Computed values

HSE run on B2Al8P2Sb7As (Pm) (remark: doubtful: it includes the strain energy of another functional's geometry) finished: energy of mixing from BAl4PSb4 and BAl4PAs4 in the R3m structure = -6.426 meV/atom